Nb–N hydrolysis step in wet etching of surface-oxidized niobium nitride by aqueous acid (H3O⁺ on the NbO(OH)2-NHNbO(OH)2 cluster), hydrolysis reaction, 3 additional explicit waters, etchant concentration 1 mol/L by LC-ωPBE-D3(BJ)/SMD//B3LYP-D4 (remark: this method missed its lab check; no saddle was found, so a constrained structure stands in for it; includes the metal's uptake of water; the metal may hold too few waters; forms with a further bridge, which can be much lower, were left out) → Gibbs free energy of activation for Nb–N bond cleavage at 25 °C relative to the separated reactants -33.9 kJ mol⁻¹
aqueous reaction in which H2O2 oxidizes the germanium cluster model GeH(GeH3)2-H at its Ge–H bond, no further explicit waters, etchant at 1 mol/L, one-step oxidation by ωB97M-V/SMD//B3LYP-D4 (remark: this method missed its lab check; a closed shell was kept, though an open one is lower; probably too high, as this functional overestimates saddles with a long O-O bond) → Gibbs energy of the transition state relative to the separated reactants (Ge-O forms, H-O forms, Ge-H breaks, O-O breaks and H transfer, 25 °C) 162.6 kJ/mol
Si-Cl bond cleavage in Si(SiH3)3-Cl (cluster model of halogen-etched Si) by aqueous OH⁻, reactants plus 3 explicit H2O, etchant conc. 1 M, direct non-adduct route by PBE0-D3(BJ)/SMD//B3LYP-D4 (remark: this method missed its lab check; in ωB97M-V/SMD it lies below a neighboring minimum, so is no barrier from that side) → ΔG(TS) vs. isolated reactants at 25 °C (Si–O formation, Si–Cl scission, 2 H transfers) 38.6 kJ mol⁻¹
Ge–H bond cleavage by F⁻ in the germanium cluster model GeH(GeH3)2–H in aqueous solution, no further explicit waters, etchant at 1 mol/L, direct path with no adduct by ωB97M-V/C-PCM//B3LYP-D4 (remark: this method missed its lab check; no saddle was found, so a constrained structure stands in for it; in ωB97M-V/SMD it lies below a neighboring minimum, so is no barrier from that side; with so few waters the separated reactants lie too high, so the etchant seems too reactive) → Gibbs energy of activation Δ‡G at 25 °C referenced to the separated reactants (Ge–F bond making, Ge–H bond breaking) 107.0 kJ mol⁻¹